According to r²SCAN, orthorhombic Cu1 Mo1 N4 Zr2 (space group Cmc21, No. 36) has a ρ of 7.42 g/cc, an energy above the convex hull of competing phases of 84 meV/atom, a cohesive energy of 6.14 eV per atom and a total DOS at the Fermi energy of 0.15 per eV per atom. At the r²SCAN level, trigonal B3 Ru1 (space group P-3m1, No. 164) shows an atomic volume of 8.3 Å³/atom.